Calculations on ordered Ta1.5Nb1.5Au in R32, No. 155 with r2SCAN meta-GGA yield a calculated density of 14.25 g cm⁻³, a formation energy ΔE_cp relative to the most competing phases of 36 meV per atom, an atomisation energy per atom of 6.35 eV/atom and a total density of states (TDOS) at E_F of 1.39 per eV per atom.